r2SCAN+rVV10 gives polar orthorhombic (Pca21) HfO2 with Sc on 6.25% of the cation sites and compensating vacancies on 1.56% of the O sites (stress-free, one quasi-random Hf30Sc2O63 cell) a cell volume per cation of 33.14 Å^3 and an avg. polar displacement of anions vs. ideal fluorite lattice sites of 0.272 Å.
ωB97M-V//ωB97X-D3(BJ) gives gaseous CrH2 (name: chromium dihydride) (remark: not checked against measurements) an adiabatic ionization energy (rearranged cation) of 6.41 eV, a vertical electron affinity (VEA) of 0.49 eV, an adiabatic electron affinity EA_ad of 1.29 eV and a VDE (anion) of 1.59 eV.
transition-state theory with Eckart tunneling on ωB97M-V//ωB97X-D3(BJ) gives the oxidative addition Co(CO)2(NO)(g) + CH4(g) → CoH(CH3)(CO)2(NO)(g) (remark: this method missed its lab check on rates; spin-contaminated; may be far slower at low pressure) a log10(k∞/k_coll) at 100 °C of -22.6, a log10(k∞/k_coll) at 200 °C of -18.7, a log10(k∞/k_coll) at 300 °C of -16.1 and a log10(k∞/k_coll) at 400 °C of -14.3.
r2SCAN on r2SCAN+rVV10 geometries predicts that intact adsorbed BCl3 on amorphous Si3N4 with 4.3 NH2 and 4.3 NH per nm² (coverage 0.86 per nm²) (remark: one small patch, and a learned potential made the glass; the surface is metastable, as it has a lower form) has an adsorption-induced vacuum level shift ΔE_vac (relative to the surface without adsorbate) of 1.49 eV.
r2SCAN meta-GGA gives the Ge_i defect in 4H-SiC (in the lowest form on its migration path) (remark: a rival form or path lies close; not checked against measurements) a minimum principal component of the elastic dipole tensor, charge state +2, Fermi level at the valence band maximum (positive for expansion) of 20.0 eV, a second-largest principal value of the elastic dipole tensor Pij at q = +2 with the Fermi level at the valence band edge (positive sign for expansion) of 20.2 eV and a largest principal value of the elastic dipole tensor in charge state +2 with the Fermi level at the VBM (positive for lattice expansion) of 22.5 eV.
PBEsol on r2SCAN geometries predicts that Si on Al's site (2.9 Å into the amorphous Al2O3 from the electrode's outer plane; nearest its centre are Si at 0.0 Å, O at 1.6 Å and O at 1.6 Å) in a stack of amorphous Al2O3 film with Mo(110) top and bottom electrodes and 6.2 × 10¹⁴ cm⁻² of extra oxygen (remark: atoms' shifts narrowly missed their lab check; one small model of the interface; the stack has a lower, rebuilt form; includes a wider rearrangement of the stack) has an initial-state O 1s core-electron binding energy shift (ΔCEBE) induced by the defect on one atom lying 1.6 Å from its centre, the 3rd of 3 classes at that radius from highest to lowest value of 0.07 eV, a defect-induced initial-state O 1s binding-energy shift for one atom 1.6 Å from the defect center (2nd highest value among 3 site types at that distance) of 0.87 eV, an initial-state O 1s binding-energy shift caused by the defect (mean over 2 atoms 1.6 Å from the defect's centre, the highest in value of 3 sorts there) of 1.60 eV, an initial-state Al 2p binding energy shift due to the defect, for a single atom 2.7 Å from the defect centre of 0.64 eV, an initial-state Al 2p binding energy shift due to the defect, for a single atom 3.0 Å from the defect centre of 0.44 eV and a defect-induced Al 2p core-level binding energy shift (initial-state approximation, single atom at 3.1 Å from the defect centre, lower-valued of 2 groups there) of 0.35 eV.
r2SCAN with semicore states predicts that an O atom (bonded to 1 In, 1 Ga and 2 Zn at 1.95 to 2.23 Å) in a-InGaZnO4 cooled at a rate of 270 × 10¹² K/s (defect-free, quenched sample 4) (remark: such values missed their lab check; a learned potential made the glass) has a ¹⁷O C_Q of 2.58 MHz.
r2SCAN ΔSCF on r2SCAN+rVV10 geometries predicts that an I atom (in HfI3; bonded to Hf, and to Ir of the surface; one of 3 alike) of reacted HfI4 (split into HfI3 (on Ir) and I (on Ir)) on bare Ir(111) (coverage 0.98 per nm²) (remark: its lab check passed, but had no case like this; other products may be lower) has an EB(I 3d5/2) (EF = 0, calibrated to one experimental line) of 619.40 eV.
B2GP-PLYP-D3(BJ)//ωB97X-D3(BJ) predicts that the gas-phase dissociative ionization e⁻ + SbCl2(OMe) → SbCl2 + OCH3⁺ (rearranged) + 2 e⁻ (remark: not checked against measurements) has a thermodynamic threshold (T = 0 K) of 10.33 eV.
scalar-relativistic LDA predicts that an isolated neutral Mn–Ta atom pair (lowest electronic state found, relative to the separate atoms) (remark: not checked against measurements) has a potential energy of interaction with the atoms 0.7 Å apart of 655.0 eV, a potential energy of interaction with the atoms 0.8 Å apart of 360.0 eV and a potential energy of interaction with the atoms 0.9 Å apart of 201.7 eV.
HISS predicts that interstitial O in amorphous In-Ga-Zn oxide (In:Ga:Zn = 1:3:6) (at a site where it rests at charge 0 as a peroxide ion, with O bonded to Zn at 1.92 Å, Zn at 1.95 Å, Zn at 2.24 Å, and O bonded to Zn at 1.98 Å, Zn at 2.10 Å, Fermi level at the conduction band minimum, against ½O2) (remark: a learned potential made the glass; not checked against measurements, and a related check on crystals missed; one site in one model; includes a lasting rearrangement of the glass) has an E_f (q = -2) of -1.71 eV.
rev-vdW-DF2 predicts that SiO on Si-terminated Mo5Si3(110) has a vibrational zero-point energy change accompanying adsorption of 0.05 eV, a q_Bader(ads) of -0.49 e, a ΔΦ_ads at an area of 1.01 nm² per adsorbate of -0.04 eV and a largest harmonic frequency of the adsorbed species of 623 cm^-1.
LAK + Boltzmann transport with a constant mean free path gives La4As3 in I-43d (r2SCAN structure) (remark: not checked against measurements; without dispersion, so weakly bound layers or chains may lie too far apart) a transverse orbital magnetoresistance ratio averaged over three axes for field times mean free path of 100 T nm of 2.5 %, a transverse orbital magnetoresistance ratio averaged over three axes for field times mean free path of 1000 T nm of 68 %, a longitudinal orbital magnetoresistance Δρ/ρ at Bℓ = 100 T nm, averaged over three axes of 1.5 % and a longitudinal orbital magnetoresistance Δρ/ρ at Bℓ = 1000 T nm, averaged over three axes of 15 %.
r2SCAN ΔSCF on r2SCAN+rVV10 geometries predicts that a Cl atom (in AlCl2; bonded to Al, and to Al of the surface) of reacted AlCl3 (split into AlCl2 (on Al and N) and Cl (on Al)) on clean AlN(10-10) (coverage 1.08 per nm²) (remark: its lab check passed, but had no case like this; other products may be lower) has a Cl 2p3/2 BE (vs. E_vac of the adsorbate-free surface, one-point calibration to experiment) of 205.17 eV.
HSE06 on r2SCAN geometries gives an In atom (bonded to 5 O at 2.08 to 2.19 Å) in amorphous In-Zn-O with In:Zn = 1:3 (defect-free, quenched sample 1) (remark: such values missed their lab check, which had only other elements; a learned potential made the glass) a ¹¹⁵In NQCC (C_Q) of 240 MHz.
HSE06 on r2SCAN geometries gives a Zn atom (bonded to 4 O; 2.77 Å from the defect) at interstitial H (charge -1; as H on metal; nearest metals In at 1.8 Å, Zn at 2.1 Å, In at 2.6 Å, Zn at 2.8 Å and In at 3.0 Å) in amorphous In-Ga-Zn oxide (In:Ga:Zn = 4:1:1) (remark: such values missed their lab check; a learned potential made the glass; usually not the lowest form at this charge) a ⁶⁷Zn quadrupole coupling C_Q (eQV_zz/h) of 18.2 MHz.
r2SCAN meta-GGA gives a free-standing 2.99 nm thick (0001) film of Ru in P63/mmc (14 atomic layers, 300 K, current along [11-20]) (remark: not checked against measurements) a width-normalized ballistic conductance at ΔEF = -0.2 eV of 55.7 G₀/nm, a width-normalized ballistic conductance at ΔEF = -0.1 eV of 55.8 G₀/nm, a width-normalized ballistic conductance at ΔEF = +0.1 eV of 59.0 G₀/nm and a width-normalized ballistic conductance at ΔEF = +0.2 eV of 58.8 G₀/nm.
harmonic transition-state theory on r2SCAN+rVV10//rev-vdW-DF2 gives the reaction NiCl2* + Si* → NiCl* + SiCl* on Si-terminated NiSi2(111) (remark: the same calculation in rev-vdW-DF2 missed its lab check on barriers; the path may rise further; the barrier may be too low, as DFT didn't follow the whole path; a lower minimum lies just before the saddle; only an estimate, as no saddle converged) a log10 of the forward rate constant in s⁻¹ at 200 °C, per site at unit coverages of 11.5, a log10 of the forward rate constant in s⁻¹ at 300 °C, per site at unit coverages of 11.7 and a log10 of the forward rate constant in s⁻¹ at 400 °C, per site at unit coverages of 11.8.
ωB97X-D3(BJ) predicts that gaseous GeF2(OH)2⁺ (doublet, cation of: difluorodihydroxygermane) has a central atom–ligand distance d(Ge–F) of 1.673 Å, a minimum center–ligand bond length r(Ge–O) of 1.705 Å, a longest center-to-ligand Ge–O distance of 1.969 Å, an angle between two Ge–F bonds of 115 °, a smallest angle subtended at germanium by its fluorine and oxygen neighbours of 100 ° and a max. bond angle F-Ge-O of 122 °.
r2SCAN meta-GGA predicts that O impurity at the Σ9 (221)[1-10] symmetric tilt grain boundary in body-centered cubic Mo (one solute atom per 0.89 nm²) (remark: only its sign was checked against measurements) has a change in Griffith work of interfacial separation per solute atom (Rice-Wang, negative if embrittling), solute at the energetically preferred site on either fracture surface of -1.13 eV and a W_sep(segregated) − W_sep(clean), solute at the lowest-energy site on either fracture surface of -0.20 J m⁻².
LAK on r2SCAN geometries predicts that an O atom (bonded to 1 In and 3 Zn; 2.68 Å from the defect) at an O vacancy (charge 0; the missing O was bonded to 1 In, 1 Ga and 2 Zn; nearest metals Ga at 1.7 Å, In at 1.9 Å, Zn at 2.4 Å, Zn at 2.9 Å and Zn at 2.9 Å) in a-In–Ga–Zn–O with cation ratio In:Ga:Zn = 3:1:2 (remark: such values missed their lab check; a learned potential made the glass; includes a lasting rearrangement of the glass) has a ¹⁷O C_Q of -1.14 MHz.
optB88-vdW//rev-vdW-DF2 predicts that CoSi(100), Co/Si-terminated: CH* → C* + H* (remark: not checked against measurements; the surface itself rearranges) has a ΔrE for separately adsorbed species of 1.06 eV.
HSE06 on r2SCAN+rVV10 geometries gives strontium-doped HfO2 in the polar Pca2_1 phase, Sr on 3.12% of cation sites with compensating V_O on 1.56% of O sites ((111) film at +1% biaxial strain, one quasi-random Hf31SrO63 cell, uniform polarization reversal through the tetragonal structure) (remark: the tetragonal structure is distorted) a calculated band-gap energy (at the transition state) of 5.80 eV.
HSE06 (relaxed in HSE06) gives a peroxide defect formed by hole self-trapping (charge state +2) in amorphous In-Ga-Zn-O (In:Ga:Zn = 1:3:2) (mean over sites at the top of the valence band) (remark: a learned potential made the glass; not checked against measurements, and a related check on crystals missed) an effective correlation energy U of -0.42 eV.
RPBE at r2SCAN's lattice gives the H_i-Sc_Hf complex in monoclinic HfO2 in P21/c (charge 0, C1 symmetry, local vibrational mode: the 3rd highest of 3, a bend or wag of H across its bond to O) (remark: may lie within the host's longitudinal optical band) a harmonic wavenumber of 846 cm^-1.
r2SCAN meta-GGA predicts that AlRu in Pm-3m (in tension along [110], other stresses relaxed) (remark: run without spin, though a magnetic state lies lower at the highest stress; past the first instability in r2SCAN) has a strain energy at 32.5% tensile strain of 721.6 meV per atom.
RPBE//rev-vdW-DF2 predicts that the reaction SiHI3* → SiHI2* + I* on Si-terminated IrSi(011) (axes b < a < c) (remark: it probably has a faster way to split; a reactant or product has no intact minimum) has a transition-state energy relative to the gas-phase reactant of 0.78 eV.
HSE06-D3(BJ)//r2SCAN+rVV10 predicts that the reaction O-H* + MoO2Cl2 → O-MoO2Cl* + HCl at a full inhibitor layer of bis(dimethylamino)dimethylsilane (bound by SiMe2(NMe2)2 + 2 H* → SiC4H13N* + C2H7N; 2.0 per nm²), less one molecule per cell, on amorphous WO3 with 4.1 OH/nm² (model of the native oxide on W) (1.46 nm² cell) (remark: not checked against measurements; one patch of a glass that a learned potential made) has an E(adsorbed products) − E(separated reactants) of -1.29 eV and a ΔEr for non-interacting reactants going to non-interacting products of -0.65 eV.
scalar-relativistic PBE0 predicts that an isolated neutral Ar–Ca atom pair (lowest electronic state found, relative to the separate atoms) (remark: not checked against measurements) has a potential energy of interaction with the atoms 0.5 Å apart of 834.6 eV, a potential energy of interaction with the atoms 0.6 Å apart of 510.6 eV, a potential energy of interaction with the atoms 0.7 Å apart of 333.4 eV, a potential energy of interaction with the atoms 0.8 Å apart of 214.6 eV, a potential energy of interaction with the atoms 0.9 Å apart of 138.4 eV and a potential energy of interaction with the atoms 1 Å apart of 93.01 eV.
r2SCAN meta-GGA predicts that the N_O defect in amorphous In2O3 (charge +1, as N bonded to an O, with O bonded to In at 2.18 Å, In at 2.57 Å, and N bonded to In at 2.10 Å, In at 2.19 Å, In at 2.24 Å) (remark: a learned potential made the glass) has a r(O–N) of 1.478 Å, a highest harmonic frequency from a partial Hessian of the defect atoms only of 820 cm^-1, a Bader effective charge of that O of -0.85 e and a Bader effective charge of that N of -0.85 e.
GGA-PBEsol gives an isolated Sn adatom on Ti(0001) (unreacted with the surface) (remark: the same calculation in r2SCAN+rVV10 missed its lab check; the program warned about an electronic state; the slab's magnetism may be an artefact) an adatom binding energy Eb, free-atom reference (positive = bound) of 4.56 eV.
rev-vdW-DF2 predicts that subsurface N interstitial at the Si-terminated (112) surface of tetragonal MoSi2 (the most weakly bound atom of an adsorbed layer of 4.8 N atoms/nm² (4 per cell), with the others left on the surface, most stable site 2.15 to 4.3 Å deep) has a magnitude of the largest host-atom displacement from all N in the simulation cell of 0.37 Å and a host deformation energy E_def (per cell, all N atoms combined) of 2.09 eV.